Simulation summary

With DD-r²SCAN, we obtain for an interstitial C atom in beta-N4Si3 (P6_3/m) (net spin moment: 1 μB for charge -1, 0 μB for charge -2, metastable defect configuration for charge -1) (remark: such values missed their lab check) a vertical optical emission energy, conduction band to defect, charge -1 before capture of 1.90 eV, a vertical optical ionization energy, electron to the conduction band, initial charge state -2 of 4.80 eV, a vertical PL energy, valence band hole captured by the defect at q = -2 of 2.15 eV and a Franck-Condon photoionization energy for hole release from charge -1 of 5.05 eV. With HSE06, we obtain for Sb on Si's site in Si2ON2 (Cmc21) (remark: a charge may not be stable; this method missed its lab check on levels) a ZPL energy for electron capture by the 0 charge state of 3.33 eV, a structural relaxation energy after a defect of charge 0 captures an electron of 1.35 eV, a mean phonon energy of the q → q − 1 electron-capture transition with q = 0 of 80 meV, a Huang–Rhys factor (lower bound) for electron capture in the 0 charge state of 16.8, a classical CC-diagram barrier to nonradiative electron trapping by a defect of charge 0 of 0.72 eV and a PL peak position for radiative electron capture by the 0 charge state of 1.97 eV. With harmonic transition-state theory on RPBE//rev-vdW-DF2, we obtain for the elementary step SiCl4* + * → SiCl3* + Cl* on Co(0001) (remark: DFT didn't follow the whole path) a 300 °C reverse rate constant per site at unit coverages, log10(k/s⁻¹) of -5.2 and a log10 of the reactive sticking coefficient at 300 °C of -15.5. With CCSD(T)//ωB97X-D3(BJ), we obtain for the gas-phase dissociation Me2S → SMe + CH3 (parent molecule: dimethyl sulfide) (remark: not checked against measurements) a 0 K bond dissociation energy of 3.07 eV. Calculations on aqueous Si-N bond scission in Si(NHSiH3)3-NH2 (a cluster representing silicon nitride) by HF in the presence of H3O⁺ (3 additional explicit water molecules, 1 M preassociated etchant, associative pathway) with LC-ωPBE-D3(BJ)/SMD//B3LYP-D4 (remark: this method missed its lab check) yield a ΔG of the product complex vs. separated reactants (25 °C) of -102.6 kJ mol⁻¹. With r²SCAN+rVV10, we obtain for the reaction Mo(CO)6 → Mo(CO)5* + CO on amorphous InGaZnO4 with 6.9×10¹⁴ OH/cm² (lateral cell area: 1.16 nm²) (remark: this method missed its lab check on barriers; one patch of a glass that a learned potential made; the slab has a lower form) an energy barrier with respect to the adsorbed state of 1.05 eV and an ETS − E(separated reactants) of 0.30 eV. With CCSD(T)//ωB97X-D3(BJ), we obtain for the gas-phase dissociation In(acac) → In + acac (acac: acetylacetonato) (remark: not checked against measurements) a 0 K bond dissociation energy of 3.88 eV. With r²SCAN on r²SCAN+rVV10 geometries, we obtain for a surface Ru atom (bonded to 6 Al and 4 Ru, and to F and Ta of the adsorbate; 0.1 Å above the adsorbate-free surface's top heavy atom; one of 2 alike) beside intact adsorbed TaF5 on pristine RuAl(110) (θ = 1.00 nm⁻²) a Q_Bader of Ru (ground state) of -1.64 e and a final-state partial charge on Ru from Bader analysis, including the charge of the core hole of -1.48 e. With r²SCAN-D4//ωB97X-D3(BJ), we obtain for the gas-phase dissociative ionization e⁻ + AlMe3(AsH3) → AlMe3 + AsH3⁺ + 2 e⁻ (remark: not checked against measurements) a thermodynamic threshold energy at 0 K of 10.06 eV. Calculations on the reaction Mo(C6H6)(NH2)* → Mo(NH2)* + C6H6* on Mo/N-terminated β-Mo2N(001) with rev-vdW-DF2 (remark: DFT didn't follow the whole path) yield a stretched Mo-C bond length in the TS geometry (bond breaking) of 2.21 Å, a magnitude of the imaginary vibrational wavenumber at the saddle point, slab kept rigid of 26 cm^-1, a net adsorbate charge at the transition state from Bader analysis of -0.39 e and a change in forward activation energy on including zero-point energy of -0.08 eV. With transition-state theory on optB88-vdW//r²SCAN+rVV10 (no better than guessing on published processes), we obtain for the initial uptake of tetrakis(dimethylamido)hafnium after the inhibitor butanethiol (100 Pa; a full layer wherever it stays) on TiN(111), with a full layer of NH in the places of the next N versus amorphous HfO2 with 6.7 OH per nm² (10 Pa precursor partial pressure) (remark: r2SCAN+rVV10 missed its lab check on sticking probabilities; first steps on ideal surfaces, not a film's selectivity; one patch of a glass that a learned potential made; the limits are for a further step that takes 1 s or no time; this approach missed its lab check on selectivity; uptake on HfO2 may be too low) a lower limit of log10 of the uptake rate on NH-covered TiN over that on HfO2 (150 °C) of -6.5, a lower limit of log10 of the uptake rate on NH-covered TiN over that on HfO2 (250 °C) of -6.9, a lower limit of log10 of the uptake rate on NH-covered TiN over that on HfO2 (350 °C) of -7.2, a upper limit of log10 of the uptake rate on NH-covered TiN over that on HfO2 (150 °C) of -3.1, a upper limit of log10 of the uptake rate on NH-covered TiN over that on HfO2 (250 °C) of -2.1 and a upper limit of log10 of the uptake rate on NH-covered TiN over that on HfO2 (350 °C) of -1.3. With transition-state theory on optB88-vdW//r²SCAN+rVV10, we obtain for the reaction O-[C3H9Si]* + HfCl4 → O-HfCl3* + [C3H9Si]Cl at a full inhibitor layer of (dimethylamino)trimethylsilane (bound by SiMe3(NMe2) + H* → SiC3H9* + C2H7N; 2.8 per nm²) on Cu2O(100) with 5.6 bridging OH per nm² (a model of copper's native oxide) (1.43 nm² cell, gas at 10 Pa) (remark: not checked against measurements; other bonds change too; with estimated vibrations) a log₁₀ of the net reaction rate per surface site (s⁻¹) at 150 °C, side reactions ignored of -24.0, a log₁₀ of the net reaction rate per surface site (s⁻¹) at 250 °C, side reactions ignored of -19.7 and a log₁₀ of the net reaction rate per surface site (s⁻¹) at 350 °C, side reactions ignored of -16.8.